DFT results

Within DFT-HSE06, orthorhombic Li$_{2}$Ni$_{3}$F$_{8}$ in Pmna, #53 is found to have a redshift of the HSE06 gap E$_{g}$ upon FM alignment of the moments of 0.51 eV and a FM-state bandgap (HSE06) of 4.97 eV. trigonal LaNi$_{2}$Al$_{2}$ in P-3m1, #164 was studied in DFT-r2SCAN, where its net magnetization equals 0.0 μ_B/atom. Within r2SCAN+rVV10, orthorhombic LuFeO$_{3}$ in Pnma, #62 is found to have a calculated energy band gap of 1.2 eV. In experiments on LuFeO3 (Pnma), the optical gap is 2.06 eV (orthorhombic perovskite, powder, UV-visible absorbance). tetragonal Ba$_{2}$LaReO$_{6}$ in I4/m, #87 was studied in DFT-r2SCAN, where its maximum local moment m$_{max}$ equals 0.85 μB, its saturation magnetic polarisation J$_{s}$ equals 0.00 T, its modulus of the electron spin polarization P(E$_{F}$) equals 0.0 % and its energy gain of the FM state over the most stable alternative spin configuration equals -18 meV per magnetic atom. La6CoBi2 in P21/c was studied in DFT-r2SCAN, where its E$_{f}$ equals -0.6 eV/atom. Within r2SCAN+rVV10, RbCuTe in P63/mmc is found to have a net magnetization of 0.0 μ_B/atom. Within DFT-r2SCAN, hexagonal ReB$_{4}$ in P6$_{3}$/mmc, #194 is found to have a ρ of 9.52 g/cc, an energy above the lowest-energy combination of other phases of 73 meV/atom, an E$_{coh}$ per atom of 6.66 eV/atom and a density of states at the Fermi level of 0.18 per eV per atom. Within Slack's formula on r2SCAN+rVV10's elastic constants, tetragonal K$_{2}$CaSnTe$_{4}$ in I-42m, #121 is found to have a Slack-model lattice thermal conductivity κ$_{L}$ at 300 K of 0.5 W/(m·K). Within DFT-PBE, tetragonal YbIF in P4/nmm, #129 is found to have a net magnetization of 0.0 μ_B/atom. Within DFT-r2SCAN, cubic K$_{2}$CdNiF$_{6}$ in Fm-3m, #225 is found to have a net magnetization of 0.0 μ_B/atom. Within DFT-r2SCAN, tetragonal KLiMgTe$_{2}$ in I-4m2, #119 is found to have a ρ of 3.47 g/cc, an energy above the lowest-energy combination of other phases of -17 meV/atom and an E$_{coh}$ per atom of 2.95 eV/atom. Within DFT-r2SCAN, monoclinic RbLiWO$_{4}$ in Cc, #9 is found to have a high-frequency dielectric constant ε$_{∞}$ (r2SCAN) of 2.51. rhombohedral LuGeCl$_{7}$ in R-3, #148 was studied in HSEsol, where its calculated energy band gap equals 6.0 eV. AlMoO4 in C2/m was studied in r2SCAN+U, where its ρ equals 5.26 g/cc. cubic Cs$_{2}$NaYF$_{6}$ in Fm-3m, #225 was studied in DFT-PBE, where its K$_{0}$ equals 31 GPa. hexagonal ZrTi$_{2}$Sb$_{3}$ in P6$_{3}$/mmc, #194 was studied in DFT-r2SCAN, where its ρ equals 6.60 g/cc, its energy above the lowest-energy combination of other phases equals 6 meV/atom, its E$_{coh}$ per atom equals 4.43 eV/atom and its density of states at the Fermi level equals 0.77 per eV per atom. Within DFT-HSE06, ZnAl3TiN5 in P63mc is found to have a calculated energy band gap of 2.2 eV. Within r2SCAN+U, triclinic Li$_{5}$Fe$_{3}$O$_{8}$ in P1, #1 is found to have a ρ of 3.96 g/cc and an energy above the lowest-energy combination of other phases of 18 meV/atom. Ba6NiSnGe in Immm was studied in DFT-PBE, where its mean atomic volume equals 41 Å3/atom. Within DFT-PBE, cubic W$_{3}$Ir in Pm-3n, #223 is found to have an E$_{f}$ of 0.0 eV/atom. Within DFT-r2SCAN, orthorhombic Li$_{7}$MgN$_{3}$ in Amm2, #38 is found to have a ρ of 1.44 g/cc, an energy above the lowest-energy combination of other phases of 27 meV/atom and an E$_{coh}$ per atom of 2.97 eV/atom. tetragonal LuTi$_{2}$Ga$_{4}$ in I4/mmm, #139 was studied in DFT-r2SCAN, where its mean atomic volume equals 17 Å3/atom. SmRhIn5 in P4/mmm was studied in DFT-r2SCAN, where its E$_{f}$ equals -0.6 eV/atom. trigonal NaAlI$_{2}$Cl$_{2}$ in P3$_{1}$21, #152 was studied in DFT-PBE, where its net magnetization equals 0.0 μ_B/atom. Within DFT-r2SCAN, hexagonal Hf$_{5}$Ir$_{3}$B in P6$_{3}$/mcm, #193 is found to have a ρ of 15.82 g/cc, an energy above the lowest-energy combination of other phases of 138 meV/atom, an E$_{coh}$ per atom of 7.39 eV/atom and a density of states at the Fermi level of 0.88 per eV per atom. tetragonal Li$_{2}$Ta$_{3}$Os$_{2}$Al in I-42d, #122 (NSP calculation) was studied in DFT-PBE, where its calculated energy band gap equals 0.0 eV. monoclinic BaCoSiO$_{4}$ in Pm, #6 was studied in r2SCAN+U, where its ρ equals 4.52 g/cc. Within DFT-r2SCAN, A-site-ordered spinel CuGaCr$_{4}$S$_{8}$ is found to have a mean atomic volume of 18 Å3/atom. Within DFT-PBE, Dy3Re2B10 in P2/m is found to have a rigidity modulus of 179 GPa and a Young's modulus E of 420 GPa. La2Fe2Cl in P63/mmc was studied in DFT-r2SCAN, where its maximum local moment m$_{max}$ equals 2.24 μB, its saturation magnetic polarisation J$_{s}$ equals 0.00 T, its modulus of the electron spin polarization P(E$_{F}$) equals 0.0 % and its energy gain of the FM state over the most stable alternative spin configuration equals -31 meV per magnetic atom. Within DFT-PBE, rhombohedral PtAl$_{2}$O$_{4}$H in R-3m, #166 is found to have a ρ of 7.04 g/cc, an energy above the lowest-energy combination of other phases of 20 meV/atom, an E$_{coh}$ per atom of 5.50 eV/atom and a density of states at the Fermi level of 0.07 per eV per atom. triclinic Be$_{2}$Sb$_{2}$O$_{7}$ in P-1, #2 was studied in DFT-r2SCAN, where its net magnetization equals 0.0 μ_B/atom.